DFT results

Compound  Space group  System  Method  Remark  Result
monoclinic BaIrO3  C2/m  (20-1) surface, ending in 2 O (out of IrO2) over Ir and, on the other side, ending in Ir (out of IrO2) over BaO  r2SCAN meta-GGA  -  mean surface energy γ 0.99 J m-2; half the trace of the mean surface stress tensor (tensile positive) 0.5 N/m
(011) orthorhombic AsPO4 surface  Pnma  outermost layer As, subsurface O, from the bulk band edges  r²SCAN+rVV10  -  conduction band minimum below the vacuum level 2.9 eV
usovite (Ba2CaMgAl2F14)  -  (001) slab, outermost layer half a layer of Ca, subsurface F  r2SCAN meta-GGA  -  mean surface energy γ 0.71 J m-2; occupied surface-state energy referenced to the valence band top 0.72 eV; surface LUMO depth below the bulk conduction band minimum 1.11 eV; half the trace of the mean surface stress tensor (tensile positive) -0.1 N/m
monoclinic BiMgVO5  P21/c  substitutional fluorine on the oxygen site (F_O), site 4e at 0.24 0.03 0.98, in the growth that favours it most  r²SCAN with HSE06 band edges  further charges may be stable  formation energy in the +1 charge state with the Fermi level at the valence band maximum -2.20 eV; formation energy in the 0 charge state with the Fermi level at the valence band maximum 0.87 eV
monoclinic C22H14  P21  substitutional phosphorus on the carbon site (P_C), site 2a at 0.4 0.46 0.58, in equilibrium with the phases into which the crystal would decompose  r²SCAN+rVV10 with HSE06 band edges  -  formation energy in the +1 charge state with the Fermi level at the valence band maximum 1.15 eV; formation energy in the 0 charge state with the Fermi level at the valence band maximum 1.74 eV; formation energy in the -1 charge state with the Fermi level at the valence band maximum 4.20 eV
(110) A15 Nb3Pt surface  -  outermost layer half a layer of Nb, subsurface Nb and Pt  r2SCAN meta-GGA  -  outward relaxation of surface Nb atoms relative to the slab center -0.25 angstrom
Si2Se  Cmcm  Si vacancy, site 4c at 0 0.6 0.25, in the growth that favours it most  r²SCAN+rVV10 with HSE06 band edges  -  formation energy in the +1 charge state with the Fermi level at the valence band maximum 2.73 eV; formation energy in the 0 charge state with the Fermi level at the valence band maximum 2.32 eV; formation energy in the -1 charge state with the Fermi level at the valence band maximum 3.16 eV; formation energy in the -2 charge state with the Fermi level at the valence band maximum 3.69 eV
orthorhombic HfS3  Cmcm  substitutional phosphorus on the sulfur site (P_S), site 8g at 0.2 0.91 0.25  r²SCAN+rVV10 with HSE06 band edges  further charges may be stable  ZPL for capture of a valence-band hole (initial charge state -1) 1.13 eV; E_rel (h⁺ capture at q = -1) 0.26 eV; mean phonon energy ħω for hole capture at q = -1 30 meV; lower-bound Huang-Rhys factor for capture of a hole by the defect with charge -1 8.6; classical activation energy for non-radiative capture of a hole by the defect with charge -1 0.73 eV; Eem (radiative h⁺ capture, initial charge -1) 0.87 eV
(100) cubic Mg6Ga2N surface  Fm-3m  outermost layer Mg4N, subsurface Mg2Ga2  r2SCAN meta-GGA  -  vacuum work function 3.4 eV
rhombohedral BaTiO3  -  neutral vacancy on the oxygen sublattice (V_O), O-rich  r2SCAN meta-GGA  may be in an excited spin state  defect formation energy (no ionic relaxation) 6.42 eV
Ag2HgSiTe4  I-42m  (001) surface, ending in half a plane of Ag over 2 Te  r²SCAN+rVV10  -  outward relaxation of surface Ag atoms relative to the slab center -1.32 angstrom
4H-SiC  P63mc  Si on C's site next to interstitial F  HSE06 hybrid DFT  -  complex binding energy for (Si_C–F_i)^+3 formed from Si_C^+1 + F_i^+1 + h⁺ (positive = bound) 2.43 eV; complex binding energy for (Si_C–F_i)^+1 formed from Si_C^0 + F_i^+1 (positive = bound) 1.52 eV; complex binding energy for (Si_C–F_i)^-1 formed from Si_C^0 + F_i^-1 (positive = bound) 0.29 eV
(101) tetragonal La5Si3O surface  I4/mcm  outermost layer La, subsurface SiO and, on the other side, outermost layer Si, subsurface La  r2SCAN meta-GGA  -  mean surface energy γ 0.93 J m-2; half the trace of the mean surface stress tensor (tensile positive) 0.7 N/m
Ta2RuPtSn2  I-42d  self-trapped electron  r2SCAN meta-GGA  no self-trapped carrier was found  self-trapping energy 0.00 eV
YPd3S4  Pm-3n  neutral S vacancy, S-rich  r2SCAN meta-GGA  -  defect formation energy (no ionic relaxation) 2.86 eV; total magnetic moment change ΔM 0.0 μB
LaSF  P4/nmm  (100) surface, ending in LaSF over LaSF, from the bulk band edges  r2SCAN meta-GGA  -  E_vac − E_VBM 5.7 eV
orthorhombic C8H6Cl2O4  Pnma  -  r²SCAN+rVV10  -  C–H nearest-neighbor distance 1.09 angstrom; C–O nearest-neighbor distance 1.21 angstrom; smallest carbon–carbon separation d_min 1.36 angstrom; C–Cl nearest-neighbor distance 1.71 angstrom
(001) monoclinic double perovskite Sr2InNbO6 surface  -  outermost layer 2 O, subsurface InNb, from the bulk band edges  r2SCAN meta-GGA  -  E_vac − E_VBM 6.3 eV
monoclinic K2AgAs3Se6  P21/c  vacancy on the selenium sublattice (V_Se), site 4e at 0.09 0.22 0.06  DD-RSH-CAM  further charges may be stable  double donor level (+2/+1) above Ev 0.30 eV; double donor level (+2/+1) below Ec 2.26 eV; donor level (+1/0) above Ev 1.17 eV; donor level (+1/0) below Ec 1.40 eV
melilite-type Sr2ZnSi2O7  -  substitutional aluminum on the zinc site (Al_Zn), in the growth that favours it most  r²SCAN with HSE06 band edges  -  formation energy in the +1 charge state with the Fermi level at the valence band maximum -3.75 eV; formation energy in the -1 charge state with the Fermi level at the valence band maximum 7.43 eV
fcc Ir  Fm-3m  dilute Ti solute  r2SCAN meta-GGA  it replaces Ir  solution energy relative to the elemental solute -2.92 eV; ΔH_sol at saturation 0.36 eV; solute-induced volume change 0.3 Å³ per solute atom; maximum binding energy between the solute and a neighbouring vacancy -0.31 eV
Lu2Ti2O7  C2/m  (001) surface, ending in half a plane of O over Ti, from the bulk band edges  r2SCAN meta-GGA  -  E_vac − E_VBM 7.6 eV
normal spinel Mg2TiO4  Fd-3m  (100) surface, ending in half a plane of Mg2O4 over Ti, from the bulk band edges  HSE06 hybrid DFT  -  conduction band minimum below the vacuum level 3.8 eV
trigonal CaInIrO6  P-31c  neutral vacancy on the indium sublattice (V_In), In-rich  r2SCAN meta-GGA  -  defect formation energy 5.8 eV
(11-20) rhombohedral Zr3Pd4 surface  R-3  outermost layer Zr, subsurface Pd  r2SCAN meta-GGA  -  vacuum work function 3.6 eV
(10-10) hexagonal NdMgGa surface  P-62m  outermost layer Mg, subsurface Ga and, on the other side, outermost layer NdMgGa, subsurface Mg  r2SCAN meta-GGA  -  mean surface energy γ 1.26 J m-2; half the trace of the mean surface stress tensor (tensile positive) 0.5 N/m
Sr2GaSbO6  I4/m  Ga vacancy, in the growth that favours it most  r²SCAN with HSE06 band edges  -  E_form (EF at midgap) 4.55 eV
orthorhombic PbB4O7  Pmn21  substitutional fluorine on the oxygen site (F_O), site 2a at 0 0.76 0.39  r²SCAN with HSE06 band edges  further charges may be stable  transition level (+1/-1) above Ev 4.86 eV; transition level (+1/-1) below Ec 0.76 eV
Sc4TiN4  I4/m  (110) surface, ending in half a plane of Ti over ScN  r2SCAN meta-GGA  -  outward relaxation of surface Ti atoms relative to the slab center -0.26 angstrom
monoclinic AgInTeS  Cc  vacancy on the sulfur sublattice (V_S)  r²SCAN+rVV10 with HSE06 band edges  -  acceptor level (0/-1) above Ev 1.04 eV; acceptor level (0/-1) below Ec 0.11 eV
(001) monoclinic MnAl4 surface  Cm  outermost layer 2 Al, subsurface Al  r2SCAN meta-GGA  -  vacuum work function 4.2 eV
monoclinic La8Cu7O19  C2/c  -  r2SCAN meta-GGA  -  calculated minimum direct band gap 0.65 eV